{"formula": "CoNiRhPt", "sg": "I-4m2", "xc": "HSE06 hybrid DFT", "calculated band gap [eV]": 0.00}
{"formula": "RaBrF", "sg": "P4/nmm, no. 129", "xc": "HSE06 hybrid DFT", "calculated band gap [eV]": 6.13}
{"formula": "CsRb3K4Br8", "sg": "R-3m, no. 166", "xc": "HSE06 hybrid DFT", "calculated band gap [eV]": 5.55}
{"formula": "Ra2CuUS5", "sg": "Cmc21", "xc": "r2SCAN+rVV10", "calculated band gap [eV]": 0.24}